First-principles data

Compound, Symmetry, Theory, Computed band gap [eV]
C6H8CdN10O4, C2/c, HSE06 hybrid DFT, 5.7